crystal & symmetry & case & functional & result \\
\hline
monoclinic ordered SnS$_{0.5}$Te$_{0.5}$ & C2/m & on the lattice of Ge2STe & PBEsol & mean NN distance 2.780 Å; average distance from the Sn site to its 6 nearest neighbors 2.842 Å \\
hexagonal Nb$_3$Te$_4$ & P6$_3$/m & +1.5% biaxial strain in the (0001) plane, other dimensions held & PBE & mean NN distance 2.804 Å; minimum distance from Te to its nearest neighbors 2.783 Å; distance from Te to its farthest first-shell neighbor 3.038 Å \\
Mg2Pb3S4Se & Imm2 & +1.5% shear strain between [001] and [100] & PBEsol & mean NN distance 2.722 Å; minimum distance from S to its nearest neighbors 2.561 Å; distance from S to its farthest first-shell neighbor 2.906 Å \\
tetragonal WO$_2$ & P4$_2$/mnm & on the lattice of GeO2 & PBE & mean NN distance 1.865 Å; average distance from the W site to its 6 nearest neighbors 1.925 Å \\
rhombohedral Mg$_2$GeSiO$_6$ & R3 & +3% shear strain between [11-20] and [0001] & PBE & mean NN distance 1.862 Å; minimum distance from O to its nearest neighbors 1.784 Å; distance from O to its farthest first-shell neighbor 2.258 Å \\
CoAuTe4 & P21/c & on the lattice of CoCuTe4 & PBEsol & mean NN distance 2.512 Å; average distance from the Au site to its 6 nearest neighbors 2.756 Å \\
ScGa3O6 & Cm & +2.4% biaxial strain in the (001) plane, other dimensions held & PBEsol & mean NN distance 1.916 Å; minimum distance from Sc to its nearest neighbors 1.999 Å; distance from Sc to its farthest first-shell neighbor 2.352 Å \\
tetragonal Ti$_3$TaNb$_4$Ru$_8$ & P4mm & +1% biaxial strain in the (100) plane, other dimensions held & r2SCAN & mean NN distance 2.687 Å; minimum distance from Nb to its nearest neighbors 2.705 Å; distance from Nb to its farthest first-shell neighbor 3.438 Å \\
HfTi2TaO8 & Imm2 & on the lattice of HfTi2VO8 & r2SCAN & mean NN distance 1.959 Å; average distance from the Ta site to its 6 nearest neighbors 1.971 Å \\
monoclinic CdNiGe$_2$O$_4$ & Cm & on the lattice of CdSnGe2O4 & rev-vdW-DF2 & mean NN distance 1.968 Å; average distance from the Ni site to its 4 nearest neighbors 2.193 Å \\
ordered Ga$_2$Se$_{1.5}$Te$_{1.5}$ & - & 2D sheet, on the lattice of Sb4Se3Te3 & r2SCAN & mean NN distance 2.549 Å; thickness t measured between outermost atomic centres 7.505 Å; average distance from the Ga site to its 6 nearest neighbors 2.881 Å \\
Ga2AlInAsBi3 & Cm & +2% uniaxial strain along [010], other dimensions held & PBEsol & mean NN distance 2.645 Å; minimum distance from Al to its nearest neighbors 2.599 Å; distance from Al to its farthest first-shell neighbor 2.847 Å \\